DFT results

(010) Pt2AgCu3 surface in Amm2, No. 38, thickness t = 7.4 Å
functional: r2SCAN
remark: doubtful
electronic DOS in a window of about ±0.2 eV centered on the Fermi energy: 0.348 states/eV per atom

titanium(II) selenide in P63/mmc, No. 194
functional: optB88-vdW
electronic DOS in a window of about ±0.2 eV centered on the Fermi energy: 0.582 states/eV per atom

(001) cubic dititanium carbide surface, thickness t = 4.3 Å
functional: PBEsol
electronic DOS in a window of about ±0.2 eV centered on the Fermi energy: 0.628 states/eV per atom

Ti3Pb in P63/mmc, (0001) surface, 9.5 Å film
functional: PBEsol
electronic DOS in a window of about ±0.2 eV centered on the Fermi energy: 1.539 states/eV per atom

tetrataenite (NiFe), (110) facet, thickness t = 5.3 Å
functional: PBEsol
electronic DOS in a window of about ±0.2 eV centered on the Fermi energy: 1.028 states/eV per atom
electron spin polarization in an energy window around EF: -58.01 %
largest atomic spin magnetic moment: 2.923 μ_B

VNi2, (001)-cut slab, thickness t ≈ 8 Å
functional: r2SCAN
electronic DOS in a window of about ±0.2 eV centered on the Fermi energy: 1.362 states/eV per atom

γ-CuTi-type ZrAg
functional: PBEsol
electronic DOS in a window of about ±0.2 eV centered on the Fermi energy: 0.562 states/eV per atom
mean Fermi speed: 4.778 10⁵ m/s

AuCu3Sn4 in P-3m1, (10-10) surface, 3.6 Å film
functional: PBE+D3(BJ)
electronic DOS in a window of about ±0.2 eV centered on the Fermi energy: 0.428 states/eV per atom

(110) Ti2NbN3 surface in I4/mmm, No. 139, thickness t = 8.6 Å
functional: LDA
electronic DOS in a window of about ±0.2 eV centered on the Fermi energy: 0.473 states/eV per atom

(11-20) TiWN2 surface in P-6m2, No. 187, thickness t = 5.7 Å
functional: PBE
electronic DOS in a window of about ±0.2 eV centered on the Fermi energy: 0.762 states/eV per atom

(11-20) HfTiTaN3 surface in P3m1, No. 156, thickness t = 9.2 Å
functional: PBE
electronic DOS in a window of about ±0.2 eV centered on the Fermi energy: 0.477 states/eV per atom

(11-20) RuIr surface in R-3m, No. 166, thickness t = 6.7 Å
functional: PBEsol
electronic DOS in a window of about ±0.2 eV centered on the Fermi energy: 1.304 states/eV per atom

(010) rhodium monosilicide surface in P21/c, No. 14, thickness t = 6.9 Å
functional: PBEsol
electronic DOS in a window of about ±0.2 eV centered on the Fermi energy: 0.323 states/eV per atom

In in P63/mmc, (0001) surface, 13.6 Å film
functional: LDA
remark: doubtful
electronic DOS in a window of about ±0.2 eV centered on the Fermi energy: 0.525 states/eV per atom

(100) LaRhGe3 surface in I4mm, No. 107, thickness t = 4.4 Å
functional: r2SCAN
electronic DOS in a window of about ±0.2 eV centered on the Fermi energy: 0.637 states/eV per atom

NbVC in P3m1, No. 156
functional: PBEsol
electronic DOS in a window of about ±0.2 eV centered on the Fermi energy: 0.593 states/eV per atom
mean Fermi speed: 2.399 10⁵ m/s

(11-20) CoFe surface in P-6m2, No. 187, thickness t = 8.6 Å
functional: PBE
remark: doubtful
electronic DOS in a window of about ±0.2 eV centered on the Fermi energy: 2.483 states/eV per atom

Pd2LiBi in Fm-3m, (110) surface, 4.6 Å film
functional: PBEsol
electronic DOS in a window of about ±0.2 eV centered on the Fermi energy: 0.413 states/eV per atom

(11-20) InGaBi2 surface in R-3m, No. 166, thickness t = 8.5 Å
functional: r2SCAN
remark: doubtful
electronic DOS in a window of about ±0.2 eV centered on the Fermi energy: 0.486 states/eV per atom

ZrVP in Pnma, (100) surface, 9.8 Å film
functional: r2SCAN
electronic DOS in a window of about ±0.2 eV centered on the Fermi energy: 0.609 states/eV per atom

WGeSi in Cmmm
functional: vdW-DF2
electronic DOS in a window of about ±0.2 eV centered on the Fermi energy: 0.209 states/eV per atom

(0001) C40 tantalum disilicide surface in P6222, No. 180, thickness t = 13.2 Å
functional: LDA
electronic DOS in a window of about ±0.2 eV centered on the Fermi energy: 0.654 states/eV per atom

LuAu2In in Fm-3m, (110) surface, 4.9 Å film
functional: PBE
electronic DOS in a window of about ±0.2 eV centered on the Fermi energy: 0.541 states/eV per atom

PdPt2Ni in Pmmm
functional: WC
electronic DOS in a window of about ±0.2 eV centered on the Fermi energy: 1.625 states/eV per atom
mean Fermi speed: 2.672 10⁵ m/s
electron spin polarization in an energy window around EF: -34.47 %
largest atomic spin magnetic moment: 0.809 μ_B

(11-20) TiMoC surface in P3m1, No. 156, thickness t = 6.0 Å
functional: PBE
electronic DOS in a window of about ±0.2 eV centered on the Fermi energy: 0.900 states/eV per atom

ZrSnTe4 in P2/m, No. 10
functional: LDA
electronic DOS in a window of about ±0.2 eV centered on the Fermi energy: 0.470 states/eV per atom

TiNiGe2 in Pmn21, No. 31
functional: LDA
electronic DOS in a window of about ±0.2 eV centered on the Fermi energy: 0.422 states/eV per atom

(110) Hf2RuNi surface in P4/mmm, No. 123, thickness t = 4.5 Å
functional: WC
electronic DOS in a window of about ±0.2 eV centered on the Fermi energy: 0.594 states/eV per atom

CoCuSi2 in Pmn21, No. 31
functional: rSCAN
electronic DOS in a window of about ±0.2 eV centered on the Fermi energy: 0.374 states/eV per atom

(10-10) Pd3CuSn4 surface in P-3m1, No. 164, thickness t = 10.7 Å
functional: PBEsol
electronic DOS in a window of about ±0.2 eV centered on the Fermi energy: 0.410 states/eV per atom

TaWN2 in P3m1
functional: PBEsol
electronic DOS in a window of about ±0.2 eV centered on the Fermi energy: 0.784 states/eV per atom

(010) indium monoantimonide surface in Pmmn, No. 59, thickness t = 12.2 Å
functional: LDA
electronic DOS in a window of about ±0.2 eV centered on the Fermi energy: 0.512 states/eV per atom